DFT results

[PBEsol] SnSi7Ge8 (Pm), +2% biaxial strain in the (100) plane: longest distance from Si to its first shell of neighbours = 2.478 Å, strain normal to the (100) plane = -1.255 %